DFT results

| Formula | Symmetry | System | Method | Highest power factor over relaxation time (600 K) [×10¹⁰ W/(m K² s)] | Highest power factor over relaxation time (900 K) [×10¹⁰ W/(m K² s)] |
|---|---|---|---|---|---|
| Sr$_4$Nb$_2$O$_9$ (strontium niobium oxide) | P6$_3$/m | electrons | r2SCAN with spin–orbit coupling | 7.9 | 7.6 |